Simulation summary

Crystal & Symmetry & System & Theory & Result \\
\hline
AcH$_{2}$ & Fm$\bar{3}$m, no. 225 & - & r2SCAN & real dielectric function ε$_{1}$(633 nm) 8.9; dielectric loss factor ε″ at 633 nm wavelength 1.4 \\
Cs2NpF8 & I4/mmm & - & HSE06 & theoretical direct band gap 3.25 eV \\
NdNiIn & P$\bar{6}$2m, no. 189 & - & r2SCAN & indium 5p occupation number per atom 2.2; barycentre of the filled part of the In 5p band referenced to the Fermi energy -2.27 eV \\
C$_{6}$H$_{8}$FeKN$_{3}$O$_{10}$ & P2/c, no. 13 & - & r2SCAN+U+rVV10 & maximum integrated spin magnetization within an atomic sphere 3.58 Bohr magnetons \\
trigonal RbYPuBr6 & P-31c & - & r2SCAN+U & saturation magnetization 0.19 T \\
NaSrSmCl$_{6}$ & P$\bar{3}$1c, no. 163 & - & r2SCAN+rVV10 & volume per atom 28.9 Å³/atom \\
La$_{2}$Rh$_{3}$IrSi$_{4}$ & P$\bar{4}$m2, no. 115 & - & r2SCAN & iridium 5d occupation number per atom 8.0; barycentre of the filled part of the Ir 5d band referenced to the Fermi energy -3.73 eV; silicon 3p occupation number per atom 2.7; barycentre of the filled part of the Si 3p band referenced to the Fermi energy -3.91 eV \\
Sr$_{3}$Ag$_{2}$I$_{8}$ & C2/m, no. 12 & - & r2SCAN+rVV10 & E$_{f}$ -1.40 eV atom⁻¹ \\
La$_{2}$MnGe$_{3}$ & Pmm2, no. 25 & - & r2SCAN & d ln μ/d ln V of the magnetic moment μ 0.45; bulk modulus 69.3 GPa \\
RbPt$_{4}$O$_{8}$ & R$\bar{3}$m, no. 166 & - & r2SCAN & N(E$_{F}$) 0.54 per eV per atom \\
Cs$_{3}$Pr$_{2}$HoSe$_{6}$ & C2/m, no. 12 & - & r2SCAN+rVV10 & volume per atom 33.7 Å³/atom \\
LaRu4B4 & P42/n & - & r2SCAN & product of resistivity and electron mean free path along the least favourable axis 22.3 ×10⁻¹⁶ Ω m² \\
C$_{6}$H$_{14}$N$_{8}$NiO$_{2}$ & P2$_{1}$/c, no. 14 & - & r2SCAN+rVV10 shifted to the HSE06 gap & principal refractive index at 589 nm (axis inclined 29° to c) 1.57; n (E ∥ b, λ = 589 nm) 1.96; n(589 nm) at 36° from the a axis 2.17 \\
TiRhPdGa & I-4m2 & - & r2SCAN & product of resistivity and electron mean free path along the least favourable axis 62.8 ×10⁻¹⁶ Ω m² \\
Ca$_{2}$EuSbBr$_{3}$ & P4/mmm, no. 123 & Mössbauer signal from 121Sb nuclei & r2SCAN+rVV10 & isomer shift (IS) at the Sb site relative to InSb 1.72 mm/s; nuclear quadrupole coupling constant of antimony 1.64 mm/s; principal component of the electric field gradient at the antimony site -3.75 ×10²¹ V/m²; asymmetry parameter η of the Sb EFG tensor 0.00 \\
CaMgIn$_{6}$ & P$\bar{6}$m2, no. 187 & - & r2SCAN & Ca 3d partial density of states at the Fermi level per eV per Ca atom 0.43; In 5s partial density of states at the Fermi level per eV per In atom 0.11; In 5p partial density of states at the Fermi level per eV per In atom 0.37 \\